DFT results

With optB88-vdW//rev-vdW-DF2, we obtain for cyclo-CH2CHCHCHCHCH adsorbed on Ir(100) (remark: the same calculation in rev-vdW-DF2 missed its lab check) an E_form using CH4 gas and H2 gas as references of 3.39 eV.